{"compound": "hydroxylated (101) face of α-cristobalite (SiO₂) bearing 4.9 Q³ silanols per nm²", "system": "etch step (*NH)Si(CH3)3 + HCl(g) → *NH2 + SiCl(CH3)3(g) (HCl breaking the last Si-N back bond), 1.63 nm² supercell", "method": "HSE06-D3(BJ)//r²SCAN+rVV10", "theoretical gap of the thin slab with its surface states (before the step) [eV]": 6.24, "highest occupied level of the slab (before the step, relative to vacuum) [eV]": -7.46, "lowest unoccupied level of the slab (before the step, relative to vacuum) [eV]": -1.22, "theoretical gap of the thin slab with its surface states (after the step, with any gaseous product gone) [eV]": 6.97, "highest occupied level of the slab (after the step, with any gaseous product gone, relative to vacuum) [eV]": -8.26, "lowest unoccupied level of the slab (after the step, with any gaseous product gone, relative to vacuum) [eV]": -1.29}
{"compound": "Si(100)-(2×1), with one H on each dimer atom", "system": "reaction Si-H* + SiH3Me → Si-SiH2Me* + H2 (ligand exchange on a hydrogen-ended surface), 1.18 nm² cell", "method": "HSE06-D3(BJ)//r²SCAN+rVV10", "remark": "its k-points omit Γ, so the gap may be too wide", "theoretical gap of the thin slab with its surface states (before the step) [eV]": 2.12, "highest occupied level of the slab (before the step, relative to vacuum) [eV]": -5.50, "lowest unoccupied level of the slab (before the step, relative to vacuum) [eV]": -3.38, "theoretical gap of the thin slab with its surface states (at the transition state) [eV]": 2.11, "theoretical gap of the thin slab with its surface states (after the step, with any gaseous product gone) [eV]": 2.12, "highest occupied level of the slab (after the step, with any gaseous product gone, relative to vacuum) [eV]": -5.36}
{"compound": "β-Si₃N₄(10-10) with surface group densities of 4.5 nm⁻² for NH₂ and 4.5 nm⁻² for NH", "system": "etch step (*N)2SiF2 + H2O(g) → (*N)SiF2(OH) + *NH (H2O breaking the Si-N back bond; once the site has reacted with 1 HF), 1.32 nm² supercell", "method": "HSE06-D3(BJ)//r²SCAN+rVV10", "theoretical gap of the thin slab with its surface states (before the step) [eV]": 4.73, "highest occupied level of the slab (before the step, relative to vacuum) [eV]": -5.60, "lowest unoccupied level of the slab (before the step, relative to vacuum) [eV]": -0.87, "theoretical gap of the thin slab with its surface states (at the transition state) [eV]": 4.72, "theoretical gap of the thin slab with its surface states (with the products adsorbed) [eV]": 4.84}